Computed values

PBEsol predicts that GaAu4Ca2Ge3 [P-4m2, #115] (pressure: 2 GPa) (remark: doubtful: the average over energy may be far from the value at the Fermi level itself, and can even change the other way) has a DOS near E_F (about ±0.2 eV) of 0.393 states/eV per atom. PBEsol predicts that FeCr3 [Cmcm, #63] (-2.4% (001) biaxial strain, out-of-plane dimension fixed) (remark: doubtful: the cells may be in different spin or electronic states, so their differences needn't come from the stated change) has a DOS near E_F (about ±0.2 eV) of 1.155 states/eV per atom. r2SCAN gives Fe5Mn [Amm2, #38] a DOS near E_F (about ±0.2 eV) of 1.082 states/eV per atom, a spin polarisation in the vicinity of the Fermi level of -46.24 % and a maximum site-projected spin moment of 2.901 Bohr magnetons. HSE06 predicts that Al2Mn3PdZr2 [P3m1, #156] (biaxially strained by -0.8% in the (10-10) plane) has a DOS near E_F (about ±0.2 eV) of 0.272 states/eV per atom, a spin polarisation in the vicinity of the Fermi level of -6.70 % and a maximum site-projected spin moment of 4.064 Bohr magnetons. r2SCAN gives SnGaLa4Ge4 [P4/m, #83] (remark: doubtful) a DOS near E_F (about ±0.2 eV) of 0.442 states/eV per atom. r2SCAN gives Zn3Li4 [R-3m, #166] (C2/m symmetry prior to optimization) a DOS near E_F (about ±0.2 eV) of 0.322 states/eV per atom and a total energy with respect to the I4/mmm structure of -65.06 meV per atom. r2SCAN predicts that Sc2MgN [P6_3/mmc, #194] has a DOS near E_F (about ±0.2 eV) of 0.953 states/eV per atom. LDA predicts that ZnFe3 [Immm, #71] has a DOS near E_F (about ±0.2 eV) of 0.899 states/eV per atom, a mean carrier speed at the Fermi energy of 2.320 10⁵ m/s, a spin polarisation in the vicinity of the Fermi level of 5.14 % and a maximum site-projected spin moment of 2.095 Bohr magnetons. LDA gives Al4NiCuRu2 [P4mm, #99] a DOS near E_F (about ±0.2 eV) of 0.541 states/eV per atom. PBEsol gives γ''-Ni3Nb [I4/mmm, #139] (-1% uniaxial strain parallel to [001]) a DOS near E_F (about ±0.2 eV) of 0.417 states/eV per atom, a mean carrier speed at the Fermi energy of 4.052 10⁵ m/s, an E_strain of 0.892 meV per atom and a uniaxial normal stress (compression negative) of -2.187 GPa. PBEsol gives RuMg2Ca [Cmcm, #63] a DOS near E_F (about ±0.2 eV) of 0.491 states/eV per atom. PBEsol predicts that PbAg7 [Fm-3m, #225] (remark: doubtful: the k-mesh, or the interpolation on it, may be too coarse) has a DOS near E_F (about ±0.2 eV) of 0.281 states/eV per atom. r2SCAN predicts that WCrN2 [Pmm2, #25] (+1.6% (001) biaxial strain, out-of-plane dimension fixed) has a DOS near E_F (about ±0.2 eV) of 0.679 states/eV per atom, a mean carrier speed at the Fermi energy of 3.121 10⁵ m/s, an E_strain of 13.71 meV per atom and an average of the two in-plane principal stresses (tension taken as positive) of 14.56 GPa. r2SCAN predicts that BaCaBi [P4/nmm] has a DOS near E_F (about ±0.2 eV) of 1.648 states/eV per atom, a polycrystalline shear modulus in the Voigt-Reuss-Hill approximation of 12.21 GPa, a VRH Young's modulus of 31.52 GPa, an elastic constant C11 of 46.01 GPa, an elastic constant C12 of 16.49 GPa and an elastic constant C13 of 14.45 GPa. GW (G0W0@PBE) predicts that α-Ta2C [P-3m1] (+3.38% shear strain between [1-100] and [0001]) (remark: doubtful: the k-mesh, or the interpolation on it, may be too coarse) has a DOS near E_F (about ±0.2 eV) of 0.227 states/eV per atom. PBEsol gives Ni2Pt3Pd2 [I4mm, #107] a DOS near E_F (about ±0.2 eV) of 1.714 states/eV per atom, a spin polarisation in the vicinity of the Fermi level of -23.57 % and a maximum site-projected spin moment of 0.733 Bohr magnetons. LDA (VWN) gives Zr2AuGa3 [R-3m] a DOS near E_F (about ±0.2 eV) of 0.523 states/eV per atom. PBEsol gives Ni2Ir6Ta [C2/m, #12] a DOS near E_F (about ±0.2 eV) of 1.057 states/eV per atom. v2-sregTM predicts that Ag2BaGe3 [P6/mmm, #191] (in the BaAg2Sn3 lattice) has a DOS near E_F (about ±0.2 eV) of 0.459 states/eV per atom. r2SCAN+rVV10 gives AsS2 [P-3m1, #164] a DOS near E_F (about ±0.2 eV) of 0.438 states/eV per atom and a mean carrier speed at the Fermi energy of 5.022 10⁵ m/s. vdW-DF predicts that BiVTi2Zr4 [Amm2, #38] has a DOS near E_F (about ±0.2 eV) of 1.314 states/eV per atom. PBEsol predicts that SrTeSe2 [P4mm, #99] (remark: doubtful: the k-mesh, or the interpolation on it, may be too coarse) has a DOS near E_F (about ±0.2 eV) of 0.026 states/eV per atom. HSE06 predicts that MnEr2BaO5 [Immm, #71] has a DOS near E_F (about ±0.2 eV) of 0.121 states/eV per atom, a spin polarisation in the vicinity of the Fermi level of 35.64 % and a maximum site-projected spin moment of 3.742 Bohr magnetons. PBEsol gives Au4Mo [I4/mmm, #139] a DOS near E_F (about ±0.2 eV) of 0.448 states/eV per atom.